Computed values

According to r2SCAN+rVV10 on rescaled rev-vdW-DF2 geometries, interstitial C beneath the N-terminated (10-11) surface of ε-TaN (1.2 C nm⁻², minimum-energy site for 2.15 Å ≤ depth ≤ 4.3 Å) (remark: the same calculation in rev-vdW-DF2 missed its lab check on pure metals; metastable, as a structure with a displaced host atom lies lower) has an E$_{abs}$(C) relative to gas-phase CH$_4$ minus 2 H$_2$ (negative = energetically favorable) of 5.61 eV and a relative energy (on-surface carbon taken as zero) of 3.71 eV.

According to r2SCAN+rVV10, the reaction O(surface) + H2S(g) → S(surface) + H2O(g) on initially bare α-Al2O3(1-102), after replacing 1.6 O per nm² by S (1.22 nm² slab cell) (remark: not checked against measurements) has a mean differential reaction energy over the range from zero to this coverage of 0.65 eV and an average reaction energy from 0.8 per nm² to this coverage of 0.67 eV.

According to r2SCAN+rVV10, Gd-doped tetragonal (P42/nmc) HfO$_2$ with Gd on 12.5% of cation sites and compensating vacancies on 3.12% of O sites (polar-phase (111) in-plane lattice, ε$_∥$ = 0%, this phase in its lowest-energy epitaxial orientation, single quasirandom Hf$_{28}$Gd$_4$O$_{62}$ supercell) (remark: the tetragonal cell is distorted, and is tetragonal only on average) has an average effective coordination number of Gd of 7.7, a mean bond distance of Gd to its bonded neighbours of 2.361 Å, an average effective coordination number of Hf of 6.7, a mean bond distance of Hf to its bonded neighbours of 2.138 Å, an average effective coordination number of O of 3.4 and a mean bond distance of O to its bonded neighbours of 2.157 Å.

At the HSE06 ΔSCF on r2SCAN+rVV10 geometries level, a C atom (bonded to 2 H and C, and to Hf of the surface) of intact adsorbed AlEt3 on fluorinated monoclinic HfO$_2$(-111) surface (18.3 F/nm²) (at a coverage of 0.76/nm²) (remark: its lab check passed, but had no case like this; the surface is metastable, as it has a lower form; partly dissociated, with a bond stretched by over 18%; a bond of the surface opens) shows an E$_B$(C 1s) (adsorbate-free surface E$_{vac}$ = 0, calibrated to one experimental line) of 290.37 eV.

According to optB88-vdW//rev-vdW-DF2, the reaction Cu(acac)2* → Cu(CH3C(O)CHC(CH2)O)(acac)* + H* on Al-terminated θ-CuAl2(001) precovered with 16.4 H per nm² (1.83 nm² cell, acac: acetylacetonate) (remark: the same calculation in rev-vdW-DF2 missed its lab check on clean surfaces' barriers; the surface itself rearranges; the layer rearranges into a higher form than its reference, and a lower one may exist; the barrier may be too high, as the path starts above the reactants' lowest state; may include a further rebuilding of the surface) has a forward barrier E$_a$,fwd, referenced to the adsorbed reactant of 1.76 eV.

At the DFT-HSE06 level, a substitutional Ga impurity at the Zr site adjacent to an O vacancy (GaZr–VO) in monoclinic zirconium oxide (charge -2, spin 1/2, on the O site with 3 Zr at a mean 2.09 Å, about C1 symmetry, nucleus: Zr with 7 O at 2.05 to 2.28 Å, 3.38 Å from the atom with the most spin) (remark: hardly checked against measurements for such a metal; much of the isotropic part may be the PAW potential's error; the isotropic part is numerically unsure by about 3 MHz; the orbital term is left out, and may be large; the isotropic part lacks core polarization) shows a smallest-magnitude principal value of the ⁹¹Zr hyperfine tensor of 4.60 MHz, an intermediate-magnitude principal value of the ⁹¹Zr hyperfine tensor of 7.66 MHz and a largest-magnitude principal value of the ⁹¹Zr hyperfine tensor of 10.2 MHz.

According to DFT-HSE06, Ag on C's site in C (space group Fd-3m) (charge 0, spin 3/2, about Td symmetry, nucleus: C with 4 C at 1.54 to 1.56 Å, 2.96 Å from the atom with the most spin, mean of 12 alike) has a ¹³C Fermi contact term a of 3.66 MHz, an axial component b of the carbon-13 hyperfine tensor (A∥ = a + 2b) of -0.41 MHz, a Voronoi atomic spin population ρ of 0.015 electrons, a l = 0 projected spin population in the atom's PAW sphere of 0.002 electrons and a local p-channel spin population (PAW-sphere projection) of 0.010 electrons.

According to r2SCAN with a full core hole, the O atom (of those within 4 Å) whose 1s level changes most at an O vacancy (charge 0) in amorphous In-Ga-Zn-O (In:Ga:Zn = 3:2:1) (remark: such values missed their lab check; a learned potential made the glass; some sites may ionize in a larger cell; some sites aren't minima in HSE06; some sites include a lasting rearrangement of the glass) has an average defect-induced shift in the oxygen K-edge absorption onset over the 7 sites with 2 In and 1 Ga bonded neighbours, each referenced to the same atom without the defect of -0.23 eV, an O K-edge XAS onset shift versus the same atom in the defect-free cell, averaged over 3 sites with 3 In neighbours of -0.54 eV, a ΔE$_{onset}$(O K-edge), defect minus pristine at the same atom, mean of 7 sites bonded to 1 In, 1 Ga and 1 Zn of -0.18 eV, an O K-edge XAS center-of-mass shift vs. the same atom with no defect (avg. of 32 sites) of 0.00 eV, a change in centroid energy of an atom's O K-edge absorption on introducing the defect, lowest of 32 sites of -0.41 eV and a ΔE$_{centroid}$ (O K-edge XAS, same atom with defect minus without, max over 32 sites) of 0.92 eV.

According to DD-r2SCAN, a substitutional N impurity at the C site adjacent to a C vacancy (NC–VC) in 4H-carborundum (C_h–C_k site pair, M(q = +2) = 1 μ_B, M(q = +1) = 0 μ_B) (remark: a lower electronic state was found; the pair isn't bound at some charges; such barriers missed their lab check, and real ones can be far lower) has a classical hole capture barrier at charge +1 from the configuration coordinate diagram of 0.28 eV and a Marcus barrier for hole capture in charge state +1 of 0.17 eV.

At the DFT-HSE06 level, S on O's site next to Sn on Si's site in alpha-quartz SiO2 (space group P3221) (charge -1, spin 1/2, about C1 symmetry, nucleus: Sn with 3 O at 1.98 to 2.01 Å and 1 S at 2.49 Å, part of the defect and with the most spin) (remark: the isotropic part lacks core polarization) shows an isotropic component of the tin-119 hyperfine tensor of -12912 MHz and a ¹¹⁹Sn dipolar hyperfine coupling T (A∥ = a$_{iso}$ + 2T) of -182 MHz.

According to HISS, a substitutional Bi impurity at the Ga site (BiGa) in β-gallia (6-fold O-coordinated Ga site, mean distance 2.00 Å, total magnetic moment 1 μB for q = +1 and 0 μB for q = 0) has a ΔQ (+1/0) of 1.91 amu^½ Å and a max. atomic displacement, +1/0 of 0.14 Å.

According to DFT-HSE06, C on Si's site with added H near the interface of nitrided SiO2 on 4H-SiC(11-20) (site 2.3 Å into 4H-SiC from slab interface 1) (remark: one site in one model; the passivant doesn't stay bonded at the defect; not checked against measurements) has a H binding energy, interstitial reference 6.8 Å into the 4H-SiC (positive = bound), p-type limit with E$_F$ at the 4H-SiC VBM of 2.44 eV and a binding energy of H (positive for bound) referenced to the H interstitial 6.8 Å deep in 4H-SiC, E$_F$ at midgap of 4H-SiC of 2.44 eV.

At the DD-r2SCAN level, a substitutional Cr impurity at the Ge site (CrGe) in rutile germanium oxide (space group P4$_2$/mnm) (total spin moment of 1 μB in the +1 charge state and 2 μB in the 0 charge state) (remark: a lower electronic state was found; such values missed their lab check) shows an emission FWHM at 0 K for electron capture in charge state +1 of 0.60 eV.

At the harmonic transition-state theory on RPBE//rev-vdW-DF2 level, the elementary step Ru(cymene)(chd)(ads) → Ru(cyclo[C(CH(CH$_2$)(CH$_3$))CHCHC(CH$_3$)CHCH])(chd)(ads) + H(ads) on Ru(10-15) at a CO precoverage of 5.9 nm⁻² (1.69 nm² cell, chd: 1,3-cyclohexadiene, cymene: p-cymene) (remark: an adsorbate's ring lies on the surface, and has nearly left its metal; may be too fast, as any rise to the separated fragments isn't counted; the reactant is unbound in this method, so this means little) shows a log10 k$_{fwd}$ (s⁻¹) at 200 °C of 1.4, a log10 k$_{fwd}$ (s⁻¹) at 300 °C of 3.4 and a log10 k$_{fwd}$ (s⁻¹) at 400 °C of 4.8.

According to DFT-r2SCAN, a Zn atom (bonded to 4 O; 1.68 Å from the defect) at an O vacancy (charge 0; the missing O was bonded to 4 Zn; nearest metals Zn at 1.7 Å, Zn at 1.8 Å, Zn at 2.0 Å, Zn at 3.1 Å and Zn at 3.3 Å) in gallium zinc oxide (amorphous, 1 Ga per 2 Zn) (remark: not checked against measurements; a learned potential made the glass; with the core hole its sign may differ) has a Zn 1s BE shift (initial state only) vs. mean Zn BE of the defect-free film of 0.09 eV and a ΔE$_B$(Zn 1s, initial state) with respect to the same site in the defect-free cell of -0.16 eV.

At the HSE06-D3(BJ)//r2SCAN+rVV10 level, the reaction NH2* + N2H4 → NHNH2* + NH3 (surface group's replacement) on amorphous Si2N2O with 1.7 NH2, 3.4 OH and 3.4 NH per nm² (A$_{cell}$ = 1.18 nm²) (remark: not checked against measurements; its edge-sharing tetrahedra may be unusually reactive; one patch of a glass that a learned potential made) shows a ΔE‡ relative to the adsorbed reactants of 1.54 eV, a saddle-point energy relative to the reactant asymptote of 0.58 eV and a reverse activation energy relative to the adsorbed products of 1.16 eV.

At the PBEsol ΔSCF on r2SCAN+rVV10 geometries level, a surface Zn atom (bonded to 3 O, and to S of the adsorbate; 1.4 Å below the adsorbate-free surface's top heavy atom) beside reacted EtSH (split into C2H5S (on Zn) and H2O (with OH from the slab, with no bond to the surface)) on hydroxylated wurtzite ZnO(10-10) with 3.0 terminal OH, 3.0 bridging OH and 3.0 H$_2$O per nm² (at a coverage of 0.75/nm²) (remark: its lab check passed, but had no case like this; other products may be lower) shows a Zn 2p3/2 binding energy shift relative to the substrate peak of 0.09 eV.

According to DFT-r2SCAN, a regular O atom near the interface of SiO2 on Si0.75Ge0.25(001) strained to Si (0.3 Å into the Si0.75Ge0.25 from interface 1, total charge +1, reaction: H in a bond of the channel → H on the interface's O) (remark: one path at one site in one model; only H's modes are counted; not checked against measurements) has a vibrational zero-point term in the forward activation barrier for ¹H of -0.111 eV, a change in forward barrier height due to zero-point energy, deuterated of -0.078 eV, a ZPE correction to the reverse activation energy (H) of -0.197 eV, a zero-point energy correction to the reverse barrier for deuterium of -0.139 eV, a ZPE(final state) − ZPE(initial state), H isotope of 0.086 eV and a ΔZPE of reaction for D of 0.061 eV.

At the PBE0-D3(BJ)/SMD//B3LYP-D4 level, the aqueous etch step in which H2O cleaves the Ge-Ge bond of GeH(GeH$_3$)$_2$-GeH$_3$ (cluster model of Ge) with assistance from NH$_3$ (3 more waters included explicitly, 1 mol dm⁻³ etchant, proceeds directly with no adduct) (remark: this method missed its lab check; no saddle was found, so a constrained structure stands in for it) shows a Gibbs free energy change from the isolated reactants to the first transition state, where the germanium–oxygen bond forms and the germanium–germanium bond breaks, at 25 °C of 130.8 kJ mol⁻¹.

At the r2SCAN ΔSCF on r2SCAN+rVV10 geometries level, a C atom (bonded to 2 H, N and C; C-N 1.47 Å, C-C 1.52 Å) of intact adsorbed SiH3(NEt2) on Ir(111) with a quarter monolayer of O adsorbed at fcc hollows in a (2×2) pattern (at a coverage of 0.98/nm²) (remark: not checked against measurements; at best metastable, as a reacted form is lower) shows a core-level C 1s binding-energy shift (relative to C bonded to 2 H, N and C in gaseous SiH3(NEt2), after adding the adsorbate-free surface's work function) of -0.03 eV, an initial-state part of the C 1s shift (relative to C bonded to 2 H, N and C in gaseous SiH3(NEt2), after adding the adsorbate-free surface's work function) of 1.62 eV and a final-state (screening) part of the C 1s shift (relative to C bonded to 2 H, N and C in gaseous SiH3(NEt2), after adding the adsorbate-free surface's work function) of -1.65 eV.

At the DFT-PBEsol level, 3-atom Mn cluster on the clean buckled-dimer Si(100)-p(2×2) surface (lowest total energy among the structures sampled, no cluster-surface reaction) (remark: the same calculation in r2SCAN+rVV10 missed its lab check; an atom lies within the surface; the flat form isn't level) shows a mean adsorption energy per atom relative to free atoms (positive = exothermic) of 3.57 eV.

According to rev-vdW-DF2//r2SCAN+rVV10, the etch step (*Ge)GeF3 + H2O(g) → *GeH + GeF3(OH)(g) (H2O breaking the last Ge-Ge back bond; once the site has reacted with 2 HF) on (111) surface of germanium with every outermost atom terminated by a single hydrogen atom (A$_{cell}$ = 1.25 nm²) (remark: not checked against measurements; may include the relief of strain in an etched pit) has a ΔE$_{rxn}$ with reactants and products at infinite separation of 0.47 eV, a reaction energy before product desorption (relative to isolated reactants) of 0.11 eV and an E$_{des}$ of the gaseous product of 0.36 eV.

At the HSE06 on r2SCAN+rVV10 geometries level, the polar Pca2₁ phase of ZrO$_2$ with 6.25 cat.% Lu and compensating vacancies on 1.56% of O sites (biaxially strained (+2%) (111) film, single Zr$_{30}$Lu$_2$O$_{63}$ SQS, coherent polarization reversal by exchange of the polar and nonpolar spacer layers) shows a theoretical band gap (at the transition state) of 5.19 eV.

At the PBEsol on HSE06 geometries level, a substitutional N impurity at the O site adjacent to an In vacancy (NO–VIn) in bixbyite indium sesquioxide (charge +1, spin 1/2, on the In site with 6 O at a mean 2.19 Å, about C1 symmetry, nucleus: N with 2 O at 1.36 to 1.37 Å, part of the defect and with the most spin) (remark: this charge is never the stable one) shows a ¹⁴N Fermi contact hyperfine constant of 28.8 MHz, an axial part b of the ¹⁴N hyperfine interaction (A∥ = a$_{iso}$ + 2b) of 34.5 MHz, a ¹⁴N nuclear quadrupole coupling constant of 4.61 MHz and a Voronoi atomic spin population ρ of 0.583 electrons.

According to r2SCAN+rVV10, a C atom (bonded to H and 2 O) of intact adsorbed HCOOH on InP(110) (clean surface) (at a coverage of 0.68/nm²) has a carbon–hydrogen bond length of 1.10 Å, a shortest C–O bond of 1.23 Å, a maximum C–O bond length of 1.30 Å and a height relative to the topmost heavy atom of the surface before adsorption of 2.0 Å.

According to r2SCAN on r2SCAN+rVV10 geometries, a Zr atom (bonded to 4 N) of intact adsorbed Zr(NMe2)4 on clean W(110) (at a coverage of 0.88/nm²) (remark: at best metastable, as a reacted form is lower) has an atoms-in-molecules (AIM) charge on Zr in the ground state of 2.12 e, a Bader charge on Zr in the core-hole state, including the charge of the hole of 1.77 e and a screening electrons gained by the adsorbate with the core hole (Bader count, which overstates charge transfer) of 1.09.

According to HISS, a Se vacancy (VSe) in 2H-tungsten(IV) selenide (total spin moment of 0 μB in the 0 charge state and 1 μB in the -1 charge state) (remark: from an extrapolated curve; such barriers missed their lab check, and real ones can be far lower) has a classical electron trapping barrier from configuration-coordinate potential energy curves, defect charge 0 before capture of 0.23 eV.

According to LDA on rescaled PBEsol geometries, a step-edge kink (close-packed B step with triangular microfacets) on the (111) facet of platinum (space group Fm-3m) (calculated on vicinal (9 11 5) with 8.0 Å wide terraces and a kink–kink distance of 6.9 Å, no reconstruction) (remark: the same calculation in r2SCAN+rVV10 missed its lab check) has an energy cost of forming a single kink of 326 meV, a mean thermal kink spacing x$_0$ (independent-kink estimate, 25 °C) of 45000 nm, a mean thermal kink spacing x$_0$ (independent-kink estimate, 200 °C) of 410 nm and a mean thermal kink spacing x$_0$ (independent-kink estimate, 400 °C) of 39 nm.

According to RPBE, interstitially dissolved C at the Σ5 (210)[001] symmetric tilt GB of fcc Cu (C boundary coverage Γ = 1/(0.14 nm²), extension normal to the boundary at 0 K with the in-plane lattice clamped, bicrystal with 30 sites, least width 3.6 Å and 12 Å between adjacent boundaries) (remark: not checked against measurements) has a change in peak tensile stress relative to the pristine grain boundary of -10.7 %.

At the r2SCAN with HSE06 band edges level, a substitutional W impurity at the Mg site (WMg) in ordered Mg$_{0.25}$Zn$_{0.75}$Se (space group P-43m) (ordered alloy, under the most favorable growth conditions for the defect, Δμ_W = 0 eV and Δμ_Mg = -2.03 eV relative to the elemental phases) (remark: the defect may not keep this charge in a larger cell; an unsure finite-size correction; not checked against measurements) shows a charge-state +4 formation energy (E$_F$ at the VB maximum) of 0.56 eV.

According to r2SCAN+rVV10//rev-vdW-DF2, Co(CH$_2$CHCH$_2$)(CO)$_3$(a) → Co(CO)$_3$(a) + CH$_2$CHCH$_2$(a) on the cobalt (0001) surface (remark: this method puts whole depositions too far uphill; a ligand is bound by another atom than usual; its magnetic state may differ from rev-vdW-DF2's) has a reaction energy for separately adsorbed reactants and products of -0.93 eV.

At the r2SCAN+rVV10 level, iron-doped zinc blende AlN, 8.33 at.% on the cation sublattice (unstressed, disorder represented by a single Al$_{44}$Fe$_4$N$_{48}$ quasirandom cell) shows a mean q$_B$(Al) of 2.49 e, a mean q$_B$(Fe) of 1.50 e and a mean q$_B$(N) of -2.41 e.